| Formula | Space group | System | Functional | Remark | Surface energy [J/m²] |
|---|---|---|---|---|---|
| Rb5ClI4 | Immm | (100) surface, 10.0 Å film | r2SCAN meta-GGA | - | 0.19 |
| La2Sb | I4/mmm, tetragonal | (100)-oriented surface, film 4.6 angstroms in thickness | PET-MAD-S 1.6 (machine-learned potential) | - | 0.83 |
| As4GaIn4P | Cm, monoclinic | (010)-oriented surface, film 4.2 angstroms in thickness | HISS | doubtful: it includes the strain energy of another functional's geometry | 0.52 |
| Zr2S3 | R-3 | (11-20) surface, 9.2 Å film | HSE06 hybrid DFT | doubtful: it includes the strain energy of another functional's geometry | 0.76 |
| C3Ti2Zr2 | C2/m, monoclinic | (001)-oriented surface, film 5.3 angstroms in thickness | WC | doubtful: it includes the strain energy of another functional's geometry | 2.34 |
| Au2MgMn | Fm-3m, cubic | (110)-oriented surface, film 6.8 angstroms in thickness | DFT (PBEsol) | - | 1.13 |
| Al4GaIr | I4_1/amd, tetragonal | (010)-oriented surface, film 4.2 angstroms in thickness | PET-OMAD-S (machine-learned potential) | - | 1.31 |
| Pd5Pt2 | C2/m, monoclinic | (001)-oriented surface, film 12.2 angstroms in thickness | r2SCAN meta-GGA | - | 1.84 |
| TaNbC2 | P4/nmm | (100) surface, 6.3 Å film | HSE06 hybrid DFT | doubtful: it includes the strain energy of another functional's geometry | 3.48 |
| Hg3SeTe2 | I-4m2, tetragonal | (100)-oriented surface, film 6.8 angstroms in thickness | PBEsol+D3 | doubtful: it includes the strain energy of another functional's geometry | 0.33 |
| lithium chloride (LiCl) | P4_2/mnm, tetragonal | (100)-oriented surface, film 13.1 angstroms in thickness | r2SCAN meta-GGA | - | 0.20 |
| BiMg8 | I4/mmm, tetragonal | (110)-oriented surface, film 13.7 angstroms in thickness | optB86b-vdW | doubtful: it includes the strain energy of another functional's geometry | 0.82 |
| copper(II) hexafluorozirconate (CuZrF6) | C2/m, monoclinic | (001)-oriented surface, film 4.1 angstroms in thickness | HSE06 hybrid DFT | doubtful | 0.21 |
| Ag2IrZn8 | Immm, orthorhombic | (001)-oriented surface, film 17.0 angstroms in thickness | r2SCAN meta-GGA | - | 1.03 |
| AgIn3Pt2Y3 | P-62m, hexagonal | (10-10)-oriented surface, film 13.3 angstroms in thickness | WC | doubtful: it includes the strain energy of another functional's geometry | 1.47 |
| BaIr | P6_3/mmc, hexagonal | (11-20)-oriented surface, film 10.9 angstroms in thickness | DFT (PBEsol) | - | 0.76 |
| AgCu9 | P4/m | (101) surface, 12.2 Å film | SevenNet-l3i5 (machine-learned potential) | - | 1.50 |
| CaRbSb | P4/nmm, tetragonal | (100)-oriented surface, film 10.7 angstroms in thickness | HSE06 hybrid DFT | - | 0.42 |
| AuCl2K | C2/m, monoclinic | (100)-oriented surface, film 4.1 angstroms in thickness | GAM | - | 0.09 |
| NaCdSbS3 | C2/c | (001) surface, 16.5 Å film | LAK | doubtful: it includes the strain energy of another functional's geometry | 0.14 |
| Ta3Mo5 | I4/mmm | (100) surface, 6.7 Å film | SevenNet-0 (machine-learned potential) | - | 2.63 |
| BiAsSe | Pnma | (110) surface, 7.0 Å film | HSE06 hybrid DFT | doubtful: it includes the strain energy of another functional's geometry | 0.34 |
| Cu2V | P6/mmm, hexagonal | (10-10)-oriented surface, film 17.9 angstroms in thickness | SevenNet-0 (machine-learned potential) | - | 1.82 |
| ordered Zr0.5Ti0.5O2 | C2/m, monoclinic | (001)-oriented surface, film 7.2 angstroms in thickness | r2SCAN meta-GGA | - | 1.47 |
| Cu5Sc6Zn | Cmmm, orthorhombic | (010)-oriented surface, film 6.8 angstroms in thickness | SG4 | doubtful: it includes the strain energy of another functional's geometry | 1.50 |
| KLaS2 | R-3m | (11-20) surface, 4.2 Å film | HSE06 hybrid DFT | - | 0.55 |
| MgHg2Te3 | Cc | (010) surface, 6.9 Å film | PBEsol+D3(BJ) | doubtful: it includes the strain energy of another functional's geometry | 0.52 |
| Ta3W5 | P4/mmm | (110) surface, 9.0 Å film | DFT (PBEsol) | - | 3.28 |
| CaCo2P2 | I4/mmm, tetragonal | (100)-oriented surface, film 5.7 angstroms in thickness | DFT (PBEsol) | - | 1.61 |
| La2Pd2Sn | P4/mbm, tetragonal | (100)-oriented surface, film 11.7 angstroms in thickness | r2SCAN+SOC | - | 1.18 |
| Sr2Ga3 | Fdd2 | (100) surface, 7.8 Å film | DFT (PBEsol) | - | 0.73 |
| protactinium dioxide (PaO2) | Fm-3m, cubic | (110)-oriented surface, film 9.5 angstroms in thickness | MS-PBEl | doubtful: it includes the strain energy of another functional's geometry | 1.27 |